Computed values

Calculations on orthorhombic GeSi<sub>7</sub> (No. 25) (under +4.5% shear between [100] and [010]) with DFT-PBEsol yield a ⟨d<sub>NN</sub>⟩ of 2.356 angstrom, a shortest Si–neighbor distance in the first coordination shell of 2.348 angstrom and a longest Si bond length in the first coordination shell of 2.396 angstrom. With DFT (LDA), we obtain for tetragonal InAlSb<sub>2</sub> (No. 115) (external pressure of 8 GPa) a relative change in volume ΔV/V<sub>0</sub> of -11.03 %. Calculations on orthorhombic TiAl<sub>2</sub> (No. 65) (+0.75% [001] uniaxial strain) with WC yield a mean density of states in a window of roughly ±0.2 eV centred on E<sub>F</sub> of 0.445 states/eV per atom. With AM05, we obtain for hexagonal Pd<sub>2</sub>Si (No. 194) a mean density of states in a window of roughly ±0.2 eV centred on E<sub>F</sub> of 0.451 states/eV per atom.